Computed values

crystal; space group; system; theory; result
SrNbO3; Pnma; -; r²SCAN; reflectance contrast between polarisations at 633 nm 6 points
Ba3O2Rb; Cmcm; -; r²SCAN; "reflectance contrast between polarisations at 633 nm 22 points; mean imaginary relative permittivity ε″ due to interband transitions in the 800–2500 nm range 9.5; ⟨σ_abs⟩/V over the 700–1350 nm band for a small sphere in H₂O 46.5 μm² per μm³; ⟨σ_abs⟩/V over the 400–700 nm band for a small sphere in H₂O 13.1 μm² per μm³"
BNSb3; P321; wavelength: 633, thickness: 10; GGA-PBEsol; "reflectance contrast between polarisations at 633 nm 5 points; ⟨σ_abs⟩/V over the 400–700 nm band for a small sphere in H₂O 12.2 μm² per μm³; ⟨σ_abs⟩/V over the 700–1350 nm band for a small sphere in H₂O 1.4 μm² per μm³; mean imaginary relative permittivity ε″ due to interband transitions in the 800–2500 nm range 108.3"
CaO6Sc4; Cmcm; -; r²SCAN; "reflectance contrast between polarisations at 633 nm 11 points; mean imaginary relative permittivity ε″ due to interband transitions in the 800–2500 nm range 8.2; ⟨σ_abs⟩/V over the 700–1350 nm band for a small sphere in H₂O 22.8 μm² per μm³; ⟨σ_abs⟩/V over the 400–700 nm band for a small sphere in H₂O 26.8 μm² per μm³"
FKO2Ta; P3_121; -; r²SCAN; "reflectance contrast between polarisations at 633 nm 30 points; mean imaginary relative permittivity ε″ due to interband transitions in the 800–2500 nm range 6.6; ⟨σ_abs⟩/V over the 700–1350 nm band for a small sphere in H₂O 32.5 μm² per μm³; ⟨σ_abs⟩/V over the 400–700 nm band for a small sphere in H₂O 34.4 μm² per μm³"
Ge7Li17Mg5Pd7Te4; R3m; -; r2SCAN+rVV10; "reflectance contrast between polarisations at 633 nm 0 points; redness minus yellowness (a* − b*) 34"
BaO8Ta3; Cmmm; -; r²SCAN; "reflectance contrast between polarisations at 633 nm 5 points; mean imaginary relative permittivity ε″ due to interband transitions in the 800–2500 nm range 3.7; ⟨σ_abs⟩/V over the 700–1350 nm band for a small sphere in H₂O 28.1 μm² per μm³; ⟨σ_abs⟩/V over the 400–700 nm band for a small sphere in H₂O 1.2 μm² per μm³"
BaFTe; P4/nmm; -; r²SCAN; "reflectance contrast between polarisations at 633 nm 80 points; mean imaginary relative permittivity ε″ due to interband transitions in the 800–2500 nm range 0.1; ⟨σ_abs⟩/V over the 700–1350 nm band for a small sphere in H₂O 1.0 μm² per μm³; ⟨σ_abs⟩/V over the 400–700 nm band for a small sphere in H₂O 58.7 μm² per μm³"